Formula, System, Functional, Remark, Result
gas-phase dissociation GaMeCl⁻ → GaCl⁻ + CH3, -, ωB97M-V//ωB97X-D3(BJ), not checked against measurements, dissociation energy (T = 0 K) 2.55 eV
the reaction CH2CH2OH* → CH2CHOH* + H* on Rh(111), -, RPBE//rev-vdW-DF2, -, activation energy from the adsorbed reactant 0.70 eV
amorphous InGaZnO_x (In/Ga/Zn molar ratio 2/1/2), "H atom (neighbours Ga at 1.68 Å (which has 4 O), Zn at 1.88 Å (3 O), In at 2.42 Å (5 O); nearest O at 2.77 and 2.79 Å) at an O vacancy holding one H (charge -1; as H on metal; the missing O was bonded to 1 In, 1 Ga and 1 Zn; nearest metals Ga at 1.9 Å, Zn at 1.9 Å, In at 2.2 Å, In at 3.5 Å and Ga at 3.5 Å)", r2SCAN, "such values missed their lab check, which had only other elements; a learned potential made the glass; it may ionize in a larger cell; metals trap two of the electrons, and in HSE06 such forms are almost never as stable as charge +1", ²H quadrupolar coupling constant (C_Q) 0.056 MHz; quadrupolar asymmetry 0.46
missing O atom near the interface of Al2O3 with 4H-SiC(0001), "3.4 Å into the amorphous Al2O3 from interface 1, the Si face, (0001), of 4H-SiC against Al2O3, at a site bonded to 3 Al", HSE06, one site in one model, "total spin moment in charge state 0 0.00 μ_B; d_min(Al–Al) across the vacancy, q = 0 2.94 Å"
polar orthorhombic ZrO2 (space group 29) with cation-site Sc at 6.25% and compensating O vacancies on 1.56% of the O sublattice, "(001) film at -2% biaxial strain, one quasi-random Zr30Sc2O63 cell", r²SCAN+rVV10, -, effective number of nearest neighbors of Sc 6.3; average length of bonds to Sc 2.122 Å; effective number of nearest neighbors of Zr 6.7; average length of bonds to Zr 2.127 Å; effective number of nearest neighbors of O 3.4; average length of bonds to O 2.125 Å
ferroelectric LiNbO3, Cr_Nb defect, G0W0 from r²SCAN + r²SCAN relaxation energies, less sure for a partly filled d or f shell; a charge may not be stable; the host's gap is unsure; not converged with the cell's size; not checked against measurements, (0/+) charge transition level above the VBM 2.29 eV
gas-phase reaction TeHCl → Te + HCl, -, PBE0-D3(BJ), not checked against measurements; the products need a change of spin, enthalpy of activation at 298 K (one step) 154.9 kJ mol⁻¹; one-step activation entropy at 298 K and 1 bar 0 J/(mol K)
a free-standing (-111) film of 6 cation layers cut from monoclinic (P21/c) HfO2, "bare, doped with 1 Ti for Hf per 44 Å² cell, dopants in the middle layers", r²SCAN+rVV10, not checked against measurements, "E_sol (from rutile TiO2, releasing m-HfO2) 0.326 eV per Ti; magnitude of the dopant-induced change in the vacuum potential step across the slab 0.10 eV"